Crystal, Space group, Method, Remark, Average distance from the Fe site to its 4 nearest neighbors [Å]
Cu2Fe2Te3S, C2, GGA-PBEsol, not the ground state, 2.416